Calculations on a surface Zn atom (bonded to 4 O; 1.3 Å below the adsorbate-free surface's top heavy atom; one of 2 alike) beside the adsorbed product of the step O-H* + AlCl3 → O-AlCl2* + HCl on hydroxylated w-ZnO(0001) with a bridging OH coverage of 5.6 nm⁻² (adsorption density 0.92 nm⁻²) with HSE06 ΔSCF on r2SCAN+rVV10 geometries (remark: its lab check passed, but had no case like this; the slab has an unscreened polarization field; the slab's own field lowers the top's lines by roughly 0.2 eV against the substrate's; the product may have lower forms) yield a Zn 2p3/2 CLS relative to the substrate component of 0.49 eV.
Calculations on a surface Zn atom (bonded to 4 O; 2.6 Å below the adsorbate-free surface's top heavy atom) beside intact adsorbed HfCl4 on amorphous InGaZnO4 surface with OH at an areal density of 6.9 nm⁻² (adsorption density 0.86 nm⁻²) with r2SCAN ΔSCF on r2SCAN+rVV10 geometries (remark: its lab check passed, but had no case like this; one small patch, and a learned potential made the glass; the surface is metastable, as it has a lower form; a bond of the surface opens) yield a Zn 2p3/2 CLS relative to the substrate component of -0.13 eV, an initial-state component of the Zn 2p3/2 binding energy shift with respect to the substrate line of -0.13 eV and a final-state contribution to the Zn 2p3/2 core-level shift relative to the substrate peak of 0.00 eV.
Calculations on a Zn atom (bonded to 2 C, and to 2 Al and 2 Ru of the surface) of intact adsorbed ZnEt2 on clean RuAl(110) slab (adsorption density 1.00 nm⁻²) with PBEsol ΔSCF on r2SCAN+rVV10 geometries (remark: not checked against measurements; at best metastable, as a reacted form is lower) yield a core-level Zn 2p3/2 binding-energy shift (relative to Zn bonded to 2 C in gaseous ZnEt2, after adding the adsorbate-free surface's work function) of -2.09 eV.